Simulation summary

r2SCAN predicts that Sc2Ni2Zn3 [C2/m] has a product of resistivity and electron mean free path along the least favourable axis of 24.3 ×10⁻¹⁶ Ω m².

r2SCAN gives CeSbN [P4/nmm] a Ce-5d N(E_F) per eV per Ce atom of 0.064, a Ce-4f N(E_F) per eV per Ce atom of 1.10, a Sb-5s N(E_F) per eV per Sb atom of 0.029, a Sb-5p N(E_F) per eV per Sb atom of 0.20 and a N-2p N(E_F) per eV per N atom of 0.005.

r2SCAN gives Sc3Zn2In4 [C2/m] an imaginary part of the dielectric constant due to interband transitions at 0.5 eV of 38, an imaginary part of the dielectric constant due to interband transitions at 0.75 eV of 30, an imaginary part of the dielectric constant due to interband transitions at 1 eV of 24, an imaginary part of the dielectric constant due to interband transitions at 1.25 eV of 21, an imaginary part of the dielectric constant due to interband transitions at 1.5 eV of 24 and an imaginary part of the dielectric constant due to interband transitions at 2 eV of 20.

r2SCAN gives LaZr2F11 [Ibam] a Pugh's ductility index (B/G) of 1.93, a longitudinal sound velocity of 6.00 km/s, a v_t of 3.32 km/s, a v_m of 3.70 km/s, a θ_D of 439 K and a minimum lattice thermal conductivity of 1.1 W/mK.